Crystal & Space group & System & Functional & Remark & Computed energy gap [eV] & measured \\
\hline
TiNiSb & P6_3mc & - & hybrid DFT (HSE06) & - & 0.00 & - \\
Mo2Cu & I4/mmm & on the lattice of Mo2Al & HISS & - & 0.00 & - \\
Mg2SeTe & P3m1 & at 3 GPa & hybrid DFT (HSE06) & - & 2.80 & - \\
MnIrBr6 & R-3 & - & HISS & doubtful & 0.78 & - \\
InPOS3 & P1 & on the lattice of GaPOS3 & hybrid DFT (HSE06) & - & 3.62 & - \\
Sn2Si2CGe3 & Cm & - & hybrid DFT (HSE06) & - & 0.00 & - \\
Ga4AlAs3Sb2 & R3m & - & hybrid DFT (HSE06) & - & 0.34 & - \\
BaZnGa2Al & I-4m2 & +1% uniaxial strain along [001] & HSE03+SOC & - & 0.00 & - \\
HfPbS3Te & P3m1 & - & r2SCAN+rVV10 & - & 0.00 & - \\
Mg3Cu2ZnSi2 & P3m1 & - & HISS+SOC & - & 0.00 & - \\
HfTiSi2S8 & I-4m2 & -1.5% uniaxial strain along [100] & PBE0 & - & 2.56 & - \\
CuGa2AsS2 & I-4m2 & - & DFT (r2SCAN) & - & 0.40 & - \\
SnGe2C & R3m & +1% biaxial strain in the (0001) plane & DFT (LDA) & - & 0.00 & - \\
Zr8Pt2CuNi & I4/mmm & - & hybrid DFT (HSE06) & - & 0.00 & - \\
BaMg5P4 & P-3m1 & +2.25% uniaxial strain along [1-100] & hybrid DFT (HSE06) & - & 1.48 & - \\
PdFe8 & I4/mmm & - & HISS & doubtful: the cell isn't fully relaxed & 0.00 & - \\
Y2Cl2I3Br & P1 & - & r2SCAN+D3(BJ) & - & 3.38 & - \\
Mg5CdTe2SSe3 & Pmm2 & - & hybrid DFT (HSE06) & - & 0.61 & - \\
Dy2CN2O2 & P-3m1 & - & hybrid DFT (HSE06) & - & 0.00 & - \\
RhClBr2 & C2/m & - & HSE06+D3 & - & 2.78 & - \\
zinc blende SiGe & - & +2.4% shear strain between [001] and [110] & hybrid DFT (HSE06) & - & 1.04 & Si0.5Ge0.5 (alloy, amorphous): optical gap = 1.43 eV (film, hydrogenated a-Si,Ge:H, about 50 at.% Ge, magnetron sputtered, Tauc plot) \\
Rb2NaRhI6 & P-3m1 & - & DD-r2SCANH & - & 3.15 & - \\
AlBN2 & P-4m2 & - & hybrid DFT (HSE06) & - & 4.40 & - \\
orthorhombic VIr & - & -2.4% uniaxial strain along [010] & WC & - & 0.00 & - \\